With WC, we obtain for tetragonal WRhNi2 (I4/mmm) an electronic density of states near the Fermi level (within about 0.2 eV) of 0.718 states/eV per atom and a mean Fermi velocity ⟨vF⟩ of 3.238 10⁵ m/s.

Calculations on monoclinic Ag2CuIn4 (C2/m) with LDA (remark: doubtful: it includes the strain energy of another functional's geometry) yield an E_f of 0.01 eV/atom.

Calculations on monoclinic Sr2N2S (C2/c) (on the lattice of Ca2N2S) with r2SCAN yield an electronic density of states near the Fermi level (within about 0.4 eV) of 0.526 states/eV per atom.

With GLLB-SC, we obtain for trigonal TiSeO (P31) (remark: doubtful) an orientationally averaged effective hole mass (harmonic average) of 1.645 m0.

With BEEF-vdW, we obtain for AgCu6 (R-3m) an E_f of 0.09 eV/atom.

Calculations on tetragonal CdGa2GeAs4 (I-42m) with HSE06 yield a calculated bandgap energy of 0.81 eV.

Calculations on CoSeS (Pmn21) (spins alternating (110) planes) with optPBE-vdW yield a total magnetic moment per atom of 0.00 μB per atom.

Calculations on tetragonal Ta2Co2Al (P4/mbm) (-1.5% biaxial strain in the (001) plane) with LDA (remark: doubtful) yield a strain energy of 5.723 meV/atom.

With r2SCAN, we obtain for tetragonal Fe2Co5Ni (I4/mmm) a bulk modulus of 204 GPa.

With PBEsol+DMFT, we obtain for tetragonal YTi2Co3 (P4/mmm) a largest long-lived d-shell local moment in the paramagnetic state of 0.239 μB, a largest equal-time local magnetic moment of any d shell of 1.613 μB and a quasiparticle mass renormalization of 1.330.

With r2SCAN+D3(BJ), we obtain for SnSiC4As8 (P-43m) an electronic density of states near the Fermi level (within about 0.4 eV) of 0.834 states/eV per atom.

With SCAN+rVV10, we obtain for tetragonal sodium orthotantalate (I-42m) (remark: doubtful: it includes the strain energy of another functional's geometry) an E_f of -2.48 eV/atom.